## Co5Ni4Pt (P1)
r²SCAN results
average volume of cobalt atoms by Bader partitioning: 10.5 Å^3
average volume of nickel atoms by Bader partitioning: 10.7 Å^3
average volume of platinum atoms by Bader partitioning: 16.6 Å^3

## SrIr2CuGa4 (R-3m)
r²SCAN results
remark: metallic, and in good metals electrons carry most of the heat
bulk-to-shear modulus ratio: 2.70
speed of longitudinal sound waves: 3.75 km/s
transverse sound velocity: 1.87 km/s
Debye-averaged speed of sound: 2.10 km/s
characteristic Debye temperature Θ: 238 K
lower limit of lattice thermal conductivity: 0.61 W/m-K

## monoclinic C22H14Cl2O (Pc, No. 7)
r2SCAN+rVV10 results
average Bader charge of C: 0.03 e
average Bader charge of H: 0.07 e
average Bader charge of O: -1.01 e
average Bader charge of Cl: -0.27 e

## tetragonal SrPdSnSi2 (I4mm, No. 107)
r²SCAN results
silicon 3p occupation number per atom: 2.9
silicon 3p band centre (filled states only, Fermi level at zero): -3.34 eV

## Ca2GaSbP (P21/m)
r2SCAN+rVV10 results
magnitude of CQ(Sb): 192 MHz
max. NQR freq. (Sb): 55.9 MHz
main component Vzz of the EFG tensor at P: 5.74 ×10²¹ V/m²
asymmetry parameter η of the P EFG tensor: 0.44

## monoclinic ScTi2Te4 (C2/m, No. 12)
HSE06 results
computed smallest valence-to-conduction band separation at the same k-point: 0.69 eV

## triclinic C4H12F2Ga2N2O8P2 (P-1, No. 2)
r2SCAN+rVV10 results
average Bader charge of F: -0.77 e

## tetragonal Li4Mg2HgGa (P-4m2, No. 115)
r²SCAN results
ε2^inter(0.5 eV): 76
ε2^inter(0.75 eV): 46
ε2^inter(1 eV): 17
ε2^inter(1.25 eV): 9.0
ε2^inter(1.5 eV): 5.3
ε2^inter(2 eV): 2.4

## trigonal CsRbNbF6 (P-31c, No. 163)
r²SCAN results
effective mass of holes in the a–b plane: 49 m_e

## monoclinic AuInSb2 (P2/m, No. 10)
r2SCAN+rVV10 results
elastic tensor component C11: 68.7 GPa
elastic tensor component C12: 46.7 GPa
elastic tensor component C13: 43.5 GPa
elastic tensor component C22: 103 GPa
elastic tensor component C23: 31.3 GPa
elastic tensor component C33: 44.3 GPa

## LiSbO3 (Pnna)
r2SCAN shifted to the HSE06 gap results
direct optical absorption onset E_onset at 1 μm⁻¹: 4.87 eV
computed onset energy in excess of the band gap Eg: 0.59 eV
direct optical absorption onset E_onset at 10 μm⁻¹: 5.61 eV
direct contribution to the absorption coefficient at 589 nm: 0.00 per μm
maximum theoretical PV efficiency for a 0.5-micrometer-thick absorber (direct absorption only): 0.0 %

## cubic Rb2NaScCl6 (Fm-3m, No. 225)
r2SCAN with spin–orbit coupling results
spin-orbit split-off energy: 0.065 eV
SOC-induced valence-band spin splitting: 0.00 meV
coefficient α of the SOC-induced valence-band spin splitting: 0.00 eV Å
ΔSO (conduction band): 0.020 eV
spin splitting of the conduction band: 0.00 meV

## VCrC2 (R-3m)
r²SCAN results
remark: With all its spins parallel, the crystal lies 13 meV per spin above this order in r2SCAN, which is far more than in the model. So its spins don't follow the model, and none of these values can be relied on
mean atomic spin moment of chromium including its induced spin density: 1.94 μB

## NiAl2O4 (Cm)
r2SCAN+U results
nickel 3d occupation number per atom: 8.2
normalized first moment of the occupied Ni 3d projected density of states about the VBM: -2.80 eV
aluminum 3p occupation number per atom: 0.7
normalized first moment of the occupied Al 3p projected density of states about the VBM: -5.28 eV
oxygen 2p occupation number per atom: 5.2
normalized first moment of the occupied O 2p projected density of states about the VBM: -4.06 eV

## orthorhombic Sr3Mo2O7 (Immm, No. 71)
r2SCAN+U results
shear modulus μ: 78.7 GPa
E-modulus: 202 GPa
lateral contraction ratio ν: 0.28
mass density: 5.72 g/cc
bulk modulus: 154 GPa
universal anisotropy index A^U: 0.47

## tetragonal Sr2Pd3AuAs4 (P-4m2, No. 115)
r²SCAN results
main component Vzz of the EFG tensor at Sr: -0.32 ×10²¹ V/m²
asymmetry parameter η of the Sr EFG tensor: 0.18
magnitude of CQ(Sr): 2.37 MHz
max. NQR freq. (Sr): 0.394 MHz

## tetragonal FePd12Cu3 (P4/mmm, No. 123)
r²SCAN results
DOS at EF: 0.95 per eV per atom

## titanite-type CaAlTaO5
r²SCAN results
elastic tensor component C11: 159 GPa
elastic tensor component C12: 80.6 GPa
elastic tensor component C13: 64.8 GPa
elastic tensor component C22: 297 GPa
elastic tensor component C23: 84.5 GPa
elastic tensor component C33: 243 GPa

## MgCdPo2 (R3m)
r2SCAN+rVV10 results
main component Vzz of the EFG tensor at Mg: 0.084 ×10²¹ V/m²
asymmetry parameter η of the Mg EFG tensor: 0.00
magnitude of CQ(Mg): 0.406 MHz
max. NQR freq. (Mg): 0.122 MHz
main component Vzz of the EFG tensor at Cd: -0.189 ×10²¹ V/m²
asymmetry parameter η of the Cd EFG tensor: 0.00

## orthorhombic Sc2MgNi2 (Immm, No. 71)
r²SCAN results
heat of formation: -0.33 eV per atom

## tetragonal Nb2PtAl (P4/mmm, No. 123)
r²SCAN results
CIE 1976 lightness: 82
a* value: -2
color parameter b*: 0.00
CIELAB chroma C*: 2

## YFeGe2O7 (C2/m)
r2SCAN+U results
bulk-to-shear modulus ratio: 3.84
speed of longitudinal sound waves: 5.67 km/s
transverse sound velocity: 2.49 km/s
Debye-averaged speed of sound: 2.82 km/s
characteristic Debye temperature Θ: 362 K
lower limit of lattice thermal conductivity: 1.1 W/m-K

## orthorhombic YPtGe2 (Cmcm, No. 63)
r²SCAN results
average volume of yttrium atoms by Bader partitioning: 16.1 Å^3
average volume of platinum atoms by Bader partitioning: 24.0 Å^3
average volume of germanium atoms by Bader partitioning: 19.1 Å^3

## monoclinic Mn(SO4)2 (manganese(IV) sulfate) (C2/m, No. 12)
r2SCAN+U+rVV10 results
Curie–Weiss temperature: -19 K

## cubic La3SbI3 (I4_132, No. 214)
r2SCAN+rVV10 results
heat of formation: -1.54 eV per atom

## monoclinic Sr2Ag2Sn3 (C2/m, No. 12)
r²SCAN results
main component Vzz of the EFG tensor at Sr: 1.96 ×10²¹ V/m²
asymmetry parameter η of the Sr EFG tensor: 0.41
magnitude of CQ(Sr): 14.4 MHz
max. NQR freq. (Sr): 2.37 MHz
main component Vzz of the EFG tensor at Ag: -2.84 ×10²¹ V/m²
asymmetry parameter η of the Ag EFG tensor: 0.23

## monoclinic Ni4GeSi3 (P2_1/m, No. 11)
r²SCAN results
nickel 3d occupation number per atom: 8.9
nickel 3d band centre (filled states only, Fermi level at zero): -2.95 eV
germanium 4s occupation number per atom: 1.5
germanium 4s band centre (filled states only, Fermi level at zero): -9.45 eV
germanium 4p occupation number per atom: 2.9
germanium 4p band centre (filled states only, Fermi level at zero): -4.59 eV

## tetragonal Ba5SrMg4 (P4/mmm, No. 123)
r²SCAN results
main component Vzz of the EFG tensor at Sr: 0.32 ×10²¹ V/m²
asymmetry parameter η of the Sr EFG tensor: 0.00
magnitude of CQ(Sr): 2.37 MHz
max. NQR freq. (Sr): 0.394 MHz

## hexagonal Zr2Fe3Sn (P6_3/mmc, No. 194)
r²SCAN results
Zr magnetic moment: -0.72 μB
Fe magnetic moment: 2.49 μB

## monoclinic Y6PtP2S3 (C2/m, No. 12)
r²SCAN results
DOS at EF: 0.47 per eV per atom

## hexagonal AlSe (aluminum monoselenide) (P-6m2, No. 187)
r2SCAN+rVV10 results
first-neighbor distance r(Al–Se): 2.45 angstrom

## monoclinic K2Ge3Br8 (C2/m, No. 12)
r2SCAN+rVV10 shifted to the HSE06 gap results
direct optical absorption onset E_onset at 1 μm⁻¹: 3.76 eV
computed onset energy in excess of the band gap Eg: 0.37 eV
direct optical absorption onset E_onset at 10 μm⁻¹: 3.94 eV
direct contribution to the absorption coefficient at 589 nm: 0.00 per μm
maximum theoretical PV efficiency for a 0.5-micrometer-thick absorber (direct absorption only): 0.5 %